Computed values

When scandium-doped HfO2, monoclinic P21/c polymorph, 6.25% cation-site substitution, 1.56% of O sites vacant as compensation (in-plane lattice fixed to the polar phase's (001) plane at +2% biaxial strain, most stable orientation of this phase, one Hf30Sc2O63 special quasirandom structure) is calculated with DFT (PBEsol) (remark: not checked against measurements), the relative energy (polar Pca2_1 film = 0) is -92.1 meV per formula unit.

When tetragonal (P42/nmc) ZrO2 with In on 6.25% of the cation sites and compensating vacancies on 1.56% of the O sites (clamped to the polar phase's (111) plane at +2% biaxial strain, in its own lowest orientation, one quasi-random Zr30In2O63 cell) is calculated with r2SCAN+rVV10 (remark: this method missed its lab check; the tetragonal cell is distorted, and is tetragonal only on average), the relative energy (polar Pca2_1 film = 0) is 2.4 meV per formula unit.

When tetragonal (P42/nmc) ZrO2:Ba with Ba at a cation-site fraction of 6.25% and compensating V_O at an O-site fraction of 3.12% (in-plane lattice fixed to the polar phase's (111) plane at 0% biaxial strain, most stable orientation of this phase, one Zr30Ba2O62 special quasirandom structure) is calculated with DFT (PBEsol) (remark: the same calculation in r2SCAN+rVV10 missed its lab check; the tetragonal cell is distorted, and is tetragonal only on average), the relative energy (polar Pca2_1 film = 0) is -17.1 meV per formula unit.

When lanthanum and tantalum co-doped Hf0.5Zr0.5O2, antipolar orthorhombic phase (Pbca), at 6.25% and 6.25% of cation sites, respectively (in-plane lattice fixed to the polar phase's (001) plane at 0% biaxial strain, most stable orientation of this phase, one Hf14Zr14La2Ta2O64 special quasirandom structure) is calculated with HSE06 on r2SCAN+rVV10 geometries (remark: not checked against measurements), the relative energy (polar Pca2_1 film = 0) is -7.0 meV per formula unit.